First-principles data

Calculations on Si5GeC2Sn2 (Cm) with rSCAN (remark: doubtful: it includes the strain energy of another functional's geometry) yield an energy of mixing from Si5Ge3Sn2 and Si5C3Sn2 in the Cm structure of 4.129 meV/atom.